We ran DD-RSH-CAM on a substitutional Li impurity at the Ga site in ordered Ga$_{0.125}$Al$_{0.875}$N (space group Cm) (an ordered alloy) and found that its nearest-neighbour Li–N distance, charge state +3 is 1.82 Å, its Li dopant offset from the lattice site at q = +3 is 0.53 Å, its nearest-neighbour Li–N distance, charge state +1 is 1.85 Å, its Li dopant offset from the lattice site at q = +1 is 0.15 Å, its nearest-neighbour Li–N distance, charge state 0 is 1.87 Å and its Li dopant offset from the lattice site at q = 0 is 0.24 Å.

We ran G0W0@ωB97X-D3(BJ)//ωB97X-D3(BJ) on gaseous SiMe2(OSiMe3)2 (name: octamethyltrisiloxane) and found that its electron binding energy of occupied level 7, numbered downward from the highest with degenerate levels taken together is 12.4 eV, its electron binding energy of occupied level 8, numbered downward from the highest with degenerate levels taken together is 13.1 eV, its electron binding energy of occupied level 9, numbered downward from the highest with degenerate levels taken together is 13.4 eV, its electron binding energy of occupied level 10, numbered downward from the highest with degenerate levels taken together is 13.6 eV, its electron binding energy of occupied level 11, numbered downward from the highest with degenerate levels taken together is 13.8 eV and its electron binding energy of occupied level 12, numbered downward from the highest with degenerate levels taken together is 14.2 eV.

When a substitutional Pd impurity at the Al site in alpha-aluminium oxide (charge -2, spin 1/2, about C1 symmetry, nucleus: O with 3 Al at 1.78 to 1.89 Å and 1 Pd at 2.07 Å, 2.07 Å from the atom with the most spin) is calculated with HSE06, the spin-up minus spin-down p occupation in the atom's PAW sphere is 0.050 electrons.

When a free-standing 0.71 nm thick (111) film of Ag (space group Fm-3m) (3 atomic layers, with 6.9 H atoms/nm² adsorbed in an ordered layer on the top face, 300 K, current along [1-21]) is calculated with RPBE on rescaled r2SCAN geometries (remark: not checked against measurements), the G$_{ball}$/W is 5.38 G₀/nm, the ballistic Landauer conductance per cross-sectional area G/A is 0.572 ×10¹⁵ S/m², the area-normalized ballistic conductance relative to bulk is 0.689, the conductivity ratio σ/σ$_{bulk}$ assuming equal, constant relaxation times is 0.501 and the fraction of the adsorbate-free film's ballistic conductance along the same lattice direction is 0.659.

We ran r2SCAN+rVV10 on the reaction GaCl(g) → GaCl* (adsorption of a growth species) on clean GaP(110) (1.25 nm² cell) and found that its change in the cell's outward dipole (with the molecule adsorbed, from the slab before adsorption) is 0.07 e Å.

When the reaction CH3CH2OH* → CH3CHOH* + H* on Mo(110) precovered with 1.7 PhEt per nm² (1.75 nm² cell, PhEt: ethylbenzene) is calculated with rev-vdW-DF2 (remark: this method missed its lab check on clean surfaces' barriers; the search may have missed a lower arrangement of the layer; the clean surface's cell may differ in width), the change in apparent activation energy relative to the clean surface, both measured from the gas phase is 0.20 eV.

When iridium (100) substrate carrying an adsorbed layer of atomic boron (1.19 nm² cell) is calculated with rev-vdW-DF2 (remark: lies above a mixture of thinner and denser layers in rev-vdW-DF2), the adsorbate formation energy averaged over the layer, 10.1 nm⁻², with chemical potentials set by BH$_{3}$(g) and H$_{2}$(g) is -1.98 eV.

We ran transition-state theory on RPBE//r2SCAN+rVV10 on the reaction O-AlMe(OiPr)* + N2H4 → O-Al(OiPr)(NHNH2)* + CH4 (co-reactant's ligand exchange; following O-H* + AlMe2(OiPr) → O-AlMe(OiPr)* + CH4; the grafted Al is bonded to one O and one OH of the surface) on (101)-oriented alpha-cristobalite SiO$_{2}$ with a silanol number of 4.9 OH/nm2 (all single silanols) (1.63 nm² cell) (remark: r2SCAN+rVV10 missed its lab check on barriers) and found that its log10 of the first-order rate constant in s⁻¹ for barrier crossing from the adsorbed state at 300 °C is 1.5 and its log10 of the first-order rate constant in s⁻¹ for barrier crossing from the adsorbed state at 400 °C is 3.2.

We ran PBEsol ΔSCF on r2SCAN+rVV10 geometries on a surface Hf atom (bonded to 6 O, and to O of the adsorbate; 1.3 Å below the adsorbate-free surface's top heavy atom) beside intact adsorbed AlMe2(OiPr) on bare monoclinic HfO2(-111) (coverage 0.76 per nm²) (remark: its lab check passed, but had no case like this; its calibration, in a metal, may not carry over; less sure for a transition metal in a compound) and found that its Hf 4f7/2 binding energy (referenced to the vacuum level of the adsorbate-free surface, calibrated to one measured line) is 21.28 eV.

We ran r2SCAN ΔSCF on a Zn atom (neighbours O at 1.91, 1.99 and 2.00 Å; H at 1.62 Å; nearest metal In at 3.01 Å; 1.62 Å from the defect) at an O vacancy with one H 3.9 Å away (charge -1; as H on metal; the missing O was bonded to 2 In and 1 Zn; the metals nearest to the vacant site are Ga at 1.1 Å, Zn at 1.8 Å, Zn at 2.0 Å, In at 3.3 Å and Zn at 3.4 Å) in amorphous In-Ga-Zn oxide (In:Ga:Zn = 3:1:1) (remark: not checked against measurements; a learned potential made the glass; it may ionize in a larger cell; metals trap two of the electrons, and in HSE06 such forms are almost never as stable as charge +1; without the cell's charged background, about 0.2 eV higher per unit of positive charge) and found that its Zn 2p core-level binding energy shift relative to the Zn average in the defect-free film is -0.02 eV.

When an O vacancy defect near the polar-face SiO$_{2}$/4H-SiC interface, model no. 3 (3.2 Å into the amorphous SiO2 from interface 1, the Si face, (0001), of 4H-SiC against SiO2, at a site bonded to 2 Si, Fermi level at the VBM of 4H-SiC, against O2 molecules) is calculated with r²SCAN (remark: one site in one model; not checked against measurements), the defect formation energy in charge state +2 is 6.78 eV, the defect formation energy in charge state +1 is 6.91 eV, the defect formation energy in charge state 0 is 5.78 eV, the defect formation energy in charge state -1 is 10.94 eV and the defect formation energy in charge state -2 is 14.13 eV.

We ran LAK on r2SCAN geometries on a Ga atom (bonded to 4 O at 1.83 to 1.88 Å) in a-In–Ga–Zn–O with cation ratio In:Ga:Zn = 2:1:3 (defect-free, quenched sample 3) (remark: such values missed their lab check; a learned potential made the glass) and found that its ⁷¹Ga quadrupolar coupling constant C_Q is 12.7 MHz.

When the reaction Si-CH3 + CH3OH → Si-OCH3 + CH4 of one molecule with one Si-CH3 bond in hydrogenated amorphous SiC with 42 atomic percent hydrogen (simulated as Si$_{40}$C$_{44}$H$_{60}$) (at one 1.85 Å bond picked for a low transition state, with the attacked Si bonded to 4 C, and the leaving C to 3 H and 1 Si at angles of 105°, 111° and 116° to the bond, at the transition state) is calculated with r2SCAN+rVV10 (remark: the glass is a bond-switching model), the imaginary frequency ν‡ with the rest of the glass network frozen is 1226 1/cm, the distance between the attacked Si and the leaving C is 2.12 Å, the Si–O distance (attacked atom to the molecule's O) is 1.90 Å, the internuclear distance r from the transferred H to the O of the attacking molecule is 1.18 Å and the d(C_leaving–H_transferred) is 1.41 Å.

When H interstitial near the o-Hf$_{0.5}$Zr$_{0.5}$O$_{2}$(100)/a-SiO$_{2}$ interface (1.8 Å into the amorphous SiO2 from interface 1, bonded to 1 O at charge +1, bonded to 1 Si at charge -1) is calculated with HSE06 (remark: one site in one model; its depth differs with its charge; this method missed its lab check; includes rebonding), the configuration coordinate displacement ΔQ for the +1/-1 transition is 7.8 amu^½ Å.

When Bi_Si at a 60-degree perfect dislocation in silicon (space group Fd$\bar{3}$m) (Burgers vector 1/2⟨110⟩, line along ⟨110⟩, glide plane (111), core structure: glide set, with a 5/7 ring and its core atoms paired along the line, one defect per 15.4 Å of line) is calculated with r²SCAN (remark: this method missed its lab check; the clean dislocation would itself be charged), the binding energy to the dislocation in charge state +1 (positive = attractive) is 0.80 eV.

We ran DD-PBE0 on HSE06 geometries on the complex formed by a substitutional C impurity at the O site and a substitutional W impurity at the Hf site in ordered Hf$_{0.5}$Zr$_{0.5}$O$_{2}$ (space group Pc) (polar orthorhombic phase, Hf and Zr in alternate (001) planes, charge -1, spin 1/2, on the O site with 1 Hf and 2 Zr at a mean 2.11 Å, about C1 symmetry, nucleus: O with 1 W at 2.02 Å, 1 Zr at 2.15 Å and 1 Hf at 2.16 Å, 2.02 Å from the atom with the most spin) and found that its isotropic ¹⁷O HFCC is 1.07 MHz, its electron–nuclear dipolar coupling constant T for ¹⁷O (A∥ = A$_{iso}$ + 2T) is -5.01 MHz, its ¹⁷O quadrupole coupling constant is 2.52 MHz and its net spin within the atom's Voronoi cell is 0.049 electrons.

We ran HSE06 on substrate-free 1L 2H-WS$_{2}$ with one Re adatom and found that its q$_{max}$ (stable charge states) is 1 e and its lowest thermodynamically stable charge state is -1 e.

When Nb_5/Gr (lowest form found, unreacted with the surface) is calculated with PBEsol (remark: the same calculation in r2SCAN+rVV10 missed its lab check; the program warned about an electronic state), the average energy per atom needed to remove all atoms of the cluster from the surface to vacuum as free atoms is 5.05 eV.

We ran HISS on a regular As-As bond with added O near the interface of Al2O3 on As-terminated GaAs(001) (1.0 Å into the GaAs from interface 1, the upper As-terminated (001) face of GaAs against Al2O3) (remark: one site in one model; the passivant doesn't stay bonded at the defect; the defect moves or rebonds away from this site; includes a wider rearrangement of the stack; the same calculation in HSE06 missed its lab check) and found that its 0/-2 CTL relative to the GaAs VBM is 0.85 eV.

We ran LAK with a full core hole on r2SCAN geometries on an O atom (of a hydroxyl; neighbours Zn at 1.99 Å (which has 4 O), Zn at 2.03 Å (4 O), Zn at 2.12 Å (6 O); H at 0.986 Å; 0.99 Å from the defect) at interstitial H (charge +1; as a hydroxyl; nearest metals Zn at 2.3 Å, Zn at 2.4 Å, In at 2.5 Å, Zn at 2.5 Å and Zn at 2.6 Å) in amorphous In-Zn oxide (In:Zn = 1:2) (1 eV broadening, energy scale calibrated to ZnO's measured peak) (remark: such values missed their lab check; a learned potential made the glass) and found that its rising-edge energy at 0.25 Mb in the O K-edge absorption spectrum is 533.65 eV, its center of mass of the O K-edge XAS spectrum between 528 and 548 eV is 539.62 eV and its O K-edge absorption peak energy (single peak) is 539.1 eV.

We ran ωB97M-V/SMD//B3LYP-D4 on the aqueous cleavage of the In-O bond of In(OH)2(H2O)-OGa(OH)2(H2O) (a cluster model of an oxide of In, Ga, Zn or Sn, such as IGZO or ITO) by HF with H3O⁺ (3 further explicit waters, etchant at 1 mol/L, its parts already together, a path on which the metal first binds the new group) (remark: this method missed its lab check; the change with temperature is unreliable; the metal has fewer neighbors than in many solids, so may react far more easily than its film; the metal may hold too few waters; ωB97M-V's barriers on metals are below measured ones; forms with a further bridge, which can be much lower, were left out) and found that its ΔG‡ at 80 °C (maximum rise in G from the reactants or any prior minimum) is 45.6 kJ mol⁻¹ and its lg(k/s⁻¹) per bond from Eyring theory at 80 °C and c(preassociated etchant) = 1 mol/L is 6.1.

We ran r²SCAN on an extra Bi atom in amorphous W36Si14N50 (relaxed from the largest voids, mean over sites) (remark: this method missed its lab check; a learned potential made the glass; an estimate, as the glass settled further at some sites; a lower path may be missing; the glass settled further at some sites; single hops understate the barrier to diffusion) and found that its solution energy at the saddle point of the lowest-barrier hop, relative to bulk Bi is 3.93 eV.

We ran HISS on an O dangling bond (backed by two Hf) with F in place of the O near the interface of amorphous HfO2 on monolayer MoS2 (1.2 Å into the amorphous HfO2 from interface 2) (remark: one site in one model; not checked against measurements) and found that its passivation reaction energy (negative if exothermic) exchanging atoms with F2 molecules and O2 molecules (Fermi level at mid-gap of monolayer MoS2) is -2.90 eV.

We ran TASK on r2SCAN geometries on BP (F-43m) at 6.25% Te occupancy of the P site (2.7×10²¹ Te atoms per cm³) (periodic array of neutral dopants, at the undoped r2SCAN lattice, no spin-orbit coupling) (remark: the same calculation in HSE06 missed its lab check) and found that its computed carrier-induced bandgap shift at matched electron density (undoped host, uniform neutralising background) is -0.038 eV, its optical mass of the pristine host at the same free-electron density with compensating jellium is 0.416 m₀ and its bare free-carrier plasmon energy of the impurity-free host with the same number of added electrons in jellium is 2.98 eV.

When a freestanding 1.16-nm-thick (110)-oriented thin film of ScAl$_{2}$ (space group Fd$\bar{3}$m) (9 atomic layers, both faces Al-terminated) is calculated with r²SCAN, the electronic density of states at the Fermi energy, N(E$_{F}$) is 0.572 states/(eV atom).

When W(NtBu)2(NMe2)2 adsorbed on bare rutile TiO2(110) (coverage 0.65 per nm², intact) is calculated with r2SCAN+rVV10 (remark: partly dissociated, with a bond stretched by over 18%; at best metastable, as a reacted form is lower in r2SCAN+rVV10), the E$_{def}$,surf is 1.76 eV, the distortion energy of the adsorbate, E$_{dist}$,ads is 2.76 eV, the E$_{int}$ between the deformed adsorbate and surface is -6.42 eV and the ΔE$_{c}$,nl on adsorption (nonlocal dispersion term) is -1.13 eV.

When vacancy-mediated migration of Re in TiRu (space group Pm$\bar{3}$m) (on Ru's site, paired with a vacancy of Ru) is calculated with r²SCAN, the QTAIM (Bader) net atomic charge of Re at the saddle point is -0.94 e, the μ(Re) at the transition state is 0 μB, the defect relaxation volume in the saddle-point configuration is -0.1 Å3, the minimum Re-Ru distance at the transition state is 2.59 Å and the minimum Re-Ti distance at the transition state is 2.59 Å.

We ran one-shot HSE06 on r2SCAN+rVV10 orbitals and geometries on a free-standing (110) film of 6 cation layers cut from rutile (P42/mnm) TiO2 (2×1 cell, bare, doped with 2 Dy for Ti and 1 O vacancy per 38 Å² cell, dopants in the second cation layer) (remark: the same calculation in r2SCAN+rVV10 missed its lab check) and found that its Dy segregation energy from the middle of the slab, negative values favourable is -0.258 eV per Dy.

We ran r2SCAN-D4/SMD//B3LYP-D4 on Si–O bond scission in Si(OH)$_{2}$F-OSi(OH)$_{3}$, a molecular model of SiO$_{2}$, via acidic hydrolysis with H$_{3}$O⁺ in water (4 further explicit waters, etchant at 1 mol/L, associative path) (remark: this method missed its lab check; the change with temperature is unreliable; probably too high, as the hydronium must stay beside the bond) and found that its log10 of the Eyring rate constant per bond (s⁻¹) at 80 °C and 1 M etchant is 2.1 and its log10 of the Eyring rate constant per bond (s⁻¹) at 160 °C and 1 M etchant is 1.9.

When vacancy-mediated migration of Pd in Al$_{3}$Ni$_{2}$ (space group P$\bar{3}$m1) (on Al's site, paired with a vacancy of Al) is calculated with PBEsol on r2SCAN geometries (remark: the same calculation in r2SCAN missed its lab check), the activation energy of diffusion at a fixed vacancy concentration is 0.89 eV.

We ran r2SCAN+rVV10 on a free-standing (011) slab of polar orthorhombic (Pca21) ZrO$_{2}$ with 8 cation layers (polar axis c, with 1 × (3 O replaced by 2 N) on each face per 38 Å² cell) (remark: not checked against measurements) and found that its modulus of the in-plane polar displacement u$_{IP}$ (cations relative to anions, slab centre) is 0.187 Å and its polar shift of the cation sublattice against the anion sublattice at the slab center, toward the positive face is 0.019 Å.

When an extra Ge atom in phosphosilicate glass with one P to eight Si (charge +1, Fermi level at mid-gap, mean over cells' lowest sites) is calculated with DD-PBE0 on r2SCAN geometries (remark: not checked against measurements; the glass is a bond-switching model; the glass settled further in some cells), the incorporation energy relative to an isolated Ge atom is -1.70 eV.